Computed values

Compound	Symmetry	Case	Method	Remark	Result
Y₃RuAl₃Sn₂	P6̄2m	lattice fixed to that of Sc₃RuAl₃Sn₂	PBEsol	-	phonon-limited in-plane resistivity ρab at 300 K 49.41 μΩ cm; c-axis ρe-ph at 300 K 40.37 μΩ cm; λe-ph 0.307; electronic mean free path at T = 300 K 6.598 nm
MgCd₂ZnTe₄	Cm	-	PBEsol	-	bulk modulus K 41 GPa
Ba₂OS	R3̄m	-	MACE-MPA-0 (machine-learned potential)	-	ΔEf -2.25 eV atom⁻¹
LiNbO3-type ZnTiO₃	R3c	(0001) plane strained biaxially by +3%	r²SCAN	-	strain component in the direction normal to (0001) -2.503 %
ZrTi3Se8	R-3m	-	rVV10	-	ΔEf -1.11 eV atom⁻¹
InGa₂N₂As	P3m1	(101̄0) plane strained biaxially by +2.4%	r²SCAN+SOC	-	N(E) within ~0.2 eV of EF 0.094 states/eV per atom
BaCoNiSb₂	I4̄m2	-	HSE06	doubtful: it relaxed to a cell whose proportions differ from the given one's by over 8%	calculated electronic band gap 0.00 eV
BeZn₂CdS₄	P4̄2m	-	r²SCAN	-	ΔEf -0.97 eV atom⁻¹